Computed values

| Crystal | Space group | Case | Theory | Calculated minimum direct energy gap [eV] |
|---|---|---|---|---|
| NaAu2PSe4 | I222, orthorhombic | 1.5 GPa | mBJ | 1.280 |